Computed values

Pt2CoAl3 in P4/mmm (+1.5% uniaxial strain along [110]) was studied in AM05, where its density of states within about 0.2 eV of the Fermi energy equals 0.596 states/eV per atom.
hexagonal Y$_3$ZnAl$_3$Si$_2$ in P-62m was studied in HSE06, where its density of states within about 0.2 eV of the Fermi energy equals 0.278 states/eV per atom, its Voigt–Reuss–Hill shear modulus equals 59.46 GPa, its E$_{Hill}$ equals 145.6 GPa, its elastic tensor component C$_{11}$ equals 150.9 GPa, its elastic tensor component C$_{12}$ equals 53.72 GPa and its elastic tensor component C$_{13}$ equals 55.47 GPa.